Within transition-state theory on r2SCAN+rVV10, the reaction [C4H10Si]H* + HfCl4 → [C4H10Si]HfCl3* + HCl at a full inhibitor layer of butylsilane (bound by SiH3(nBu) → SiC4H11* + ½ H2; 4.7 per nm²), less one molecule per cell, on bare W(110) (1.48 nm² cell, gas at 10 Pa) (remark: not checked against measurements; from a constrained structure, not a true saddle; the reference layer relaxed to a lower form; the top may be a constrained point on the way into the layer; with estimated vibrations) is found to have an Arrhenius activation energy of the reaction from the adsorbed state at 250 °C of 0.54 eV, a log10(ν / s⁻¹) of the reaction out of the adsorbed state at 250 °C of 11.6, a log10 of the forward rate constant from the adsorbed state (s⁻¹) at 250 °C of 6.4 and a log10 of the reaction probability at 250 °C of -5.0.

Within transition-state theory on ωB97M-V//r2SCAN+rVV10, the reaction [C7H17NO2Si]H* + Ru(EtCp)2 → [C7H17NO2Si]Ru(EtCp)* + EtCpH (Ru(EtCp)2 = bis(ethylcyclopentadienyl)ruthenium) at a full inhibitor layer of (3-aminopropyl)triethoxysilane (bound by APTES + H* → SiC7H18NO2* + C2H6O; 0.7 per nm²) on methylated amorphous SiO2 with 2.8 Si-CH3/nm² and 1.4 OH/nm² (model of SiOCH) (in-plane cell area 1.45 nm², pressure of the gas 10 Pa) (remark: not checked against measurements; one patch of a glass that a learned potential made; the separated products may be too high; the slab may have a lower form; with estimated vibrations) is found to have an Arrhenius-form activation energy for release of the gaseous product from the surface at 250 °C of 0.66 eV and a log10 k_des (k_des in s⁻¹) for the gaseous product at 250 °C of 12.8.

Tetrakis(dimethylamido)hafnium adsorbed on a full inhibitor layer of p-toluidine (bound by toluidine → C7H8N* + ½ H2; 1.9 per nm²) on clean Ru(0001) (1.57 nm² supercell) was studied in r2SCAN+rVV10, where its nearest molecule-to-inhibitor H-H distance equals 2.18 Å, its height of the precursor Hf atom above the topmost heavy atom of the undisturbed layer equals 3.0 Å and its net molecular charge in the adsorbed state (Bader partitioning) equals 0.02 e.

Within transition-state theory on ωB97M-V//r2SCAN+rVV10, the reaction O-H* + HfCl4 → O-HfCl3* + HCl at a full inhibitor layer of CF3C2H4SH (bound by CF3C2H4SH + OH* → C3H4SF3* + H2O; 3.3 per nm²) on amorphous HfO2 with 6.7×10¹⁴ OH/cm² (in-plane cell area 1.19 nm², pressure of the gas 10 Pa) (remark: not checked against measurements; one patch of a glass that a learned potential made; the separated products may be too high; with estimated vibrations) is found to have an Arrhenius-form activation energy for release of the gaseous product from the surface at 250 °C of 0.30 eV and a log10 k_des (k_des in s⁻¹) for the gaseous product at 250 °C of 11.4.